compound; space group; case; functional; result
Cs2In4O7; P-31m, No. 162; -; r2SCAN+rVV10; atomic volume 16.1 Å^3/atom
Pd5Sr7; C2/m, No. 12; -; r2SCAN; "density ρ 4.93 g/cc; E_hull (compound itself excluded from the hull) 81 meV per atom; cohesion energy 3.22 eV atom⁻¹; density of states at the Fermi energy 0.45 per eV per atom"
MgCr2S4; Fd-3m; start: r²SCAN; spin-polarised G0W0 from r2SCAN; G0W0 quasiparticle energy of the lowest unoccupied d level measured from EC (r2SCAN start) 0.00 eV
CdIn3Li4; P-4m2, No. 115; -; r2SCAN+rVV10; E_f -0.36 eV atom⁻¹